First-principles data

[r2SCAN+rVV10] Cs2MnTe2 (space group No. 72): enthalpy of formation = -1.12 eV/atom
[HSE] PbTeO3 (space group No. 76): computed electronic band gap = 3.82 eV
[strained cells' levels (r2SCAN, without spin-orbit coupling)] Ca3Al2P4 (space group No. 15): DP constant for holes = 2.7 eV
[MPB, on r2SCAN with the gap of HSE06] In2HfO5 (space group Pnma): minimum waveguide pitch (two guides, λ = 532 nm) = 849 nm
[r²SCAN] Co2Si3 (space group No. 194): enthalpy of formation = -0.28 eV/atom
[r2SCAN+U, with HSE06's ε∞] WO(PO4) (space group No. 33): ω_max(Γ) with LO–TO splitting = 1258 cm⁻¹, highest principal index of refraction = 2.26
[r²SCAN] TaW2C2 (space group No. 166): computed electronic band gap = 0.00 eV
[HSE] Al2CS (space group No. 166): computed electronic band gap = 3.36 eV
[r²SCAN] Fe4Ni5Zn (space group Pmmm), (001) surface: surface formation energy = 1.96 J/m^2
[r²SCAN] Mg2GaSbO6 (space group R3): density = 5.30 g cm⁻³, E_compound − E_competing phases = -1 meV/atom, cohesive energy (E_coh) = 4.90 eV/atom
[r2SCAN+rVV10] Nb3S2 (space group No. 62): G-modulus = 80 GPa, tensile modulus = 210 GPa
[HSE] TiNb3O6 (space group R-3): computed direct gap E_g^dir = 1.53 eV, computed band gap with SOC = 1.36 eV
[r²SCAN] LiYSiO4 (space group No. 14), (12-1) surface: surface formation energy = 0.95 J/m^2
[harmonic phonons (r2SCAN, with PBEsol+U's Born charges)] LaMnSbO6 (space group Pna21): min ω_opt(Γ) (r2SCAN, < 0 if imaginary) = 75 cm⁻¹, highest optical phonon frequency at the Gamma point calculated with r2SCAN without LO/TO splitting = 780 cm⁻¹, r2SCAN frequency of the softest cell-doubling mode (imaginary shown as negative) = 53 cm⁻¹, r²SCAN minimum phonon frequency (negative if imaginary, otherwise set to 0) = 0 cm⁻¹, highest phonon frequency calculated with r2SCAN = 781 cm⁻¹, centre of gravity of the r²SCAN vibrational density of states = 376 cm⁻¹
[r2SCAN, from the Fermi surface] FePt8 (space group I4/mmm): average plasma frequency ω_p = 6.33 eV
[r²SCAN] Mn2AlC (space group No. 194): largest atom-resolved magnetic moment = 2.34 μB, saturation magnetization = 0.00 T, abs(P(E_F)) = 0.00 %, magnetic energy difference ΔE = E_other − E_FM (lowest-energy other order) = -31 meV per magnetic atom
[phonons alone in r2SCAN, at 300 K] Nb4GaC2 (space group P63/mmc), spin-orbit: if heavy: r2SCAN electron-phonon resistivity at 300 K, SOC-corrected where applicable = 20.89 μΩ cm, electron λ_mfp (300 K, r2SCAN, any SOC correction applied) = 11.6 nm
[HSE] NaHoSe2 (space group No. 166) (remark: 4f levels left out): computed direct gap E_g^dir = 3.74 eV, computed band gap with SOC = 2.52 eV
[derived from AMSET without the carriers' screening of phonons (r2SCAN's bands fitted to HSE06's, with spin-orbit coupling), and from the phonons' Boltzmann equation (r2SCAN+rVV10)] Ga2TeSe2 (space group I41md): dimensionless figure of merit at 300 K, optimised over hole concentration, using the computed phonon thermal conductivity = 0.0246
[HSE] LiCd2InTe4 (space group I-42m): computed electronic band gap = 2.00 eV
[r2SCAN+rVV10] ErAgTe2 (space group No. 113) (remark: 4f moments left out): net spin moment = 0.00 Bohr magnetons per atom
[HSE06+D3] In2Se5 (space group No. 15): enthalpy of formation = -0.43 eV/atom
[r²SCAN] BaZnO2 (space group No. 152): high-frequency dielectric constant ε_∞ = 3.87, lowest optical phonon frequency at Γ = 76 cm⁻¹, ω_max(Γ) with LO–TO splitting = 626 cm⁻¹
[r²SCAN] Zr12Tl3Sn (space group No. 47), (102) surface: surface formation energy = 1.74 J/m^2
[r²SCAN] Ti2V3C4 (space group C2/m), (201) surface: surface formation energy = 2.38 J/m^2
[r²SCAN] NbCuSi (space group No. 62), (101) surface: workfunction = 4.81 eV
[r2SCAN+rVV10] Cu2HgSiTe3Se (space group No. 8): κ_lat along the a axis at 300 K from the phonon Boltzmann equation in r2SCAN = 1.84 W/(m K), lattice contribution to the thermal conductivity along b at 300 K (Boltzmann transport, r2SCAN meta-GGA) = 1.79 W/(m K), c-axis lattice thermal conductivity at 300 K from the Boltzmann transport equation with r2SCAN = 1.62 W/(m K), phonon mean free path at which the normalized cumulative κ_L reaches 0.5 (BTE with r2SCAN, T = 300 K) = 52.3 nm, isotropic average of the lattice thermal conductivity tensor at 300 K without isotopic disorder (phonon Boltzmann equation, r2SCAN meta-GGA) = 1.72 W/(m K), relative weight of four-phonon processes in the scattering of heat-conducting phonons at 300 K (r2SCAN Boltzmann transport) = 21.7 %
[r²SCAN] In2AlP3 (space group No. 44): B_0 = 75 GPa
[r²SCAN] LiTlPbO4 (space group No. 74), (001) surface: surface formation energy = 0.74 J/m^2
[r2SCAN, of the electrons alone, at long wavelengths] AgMg2GaTe4 (space group No. 121): birefringence Δn = 0.054, refractive index = 2.599
[r2SCAN+rVV10] BiSb2Se4 (space group No. 63), (012) surface: workfunction = 4.23 eV
[r2SCAN, from the optical spectrum] Pt2AgGa (space group P4/mmm), wavelength: 633, thickness: 10: intraband plasma frequency = 6.91 eV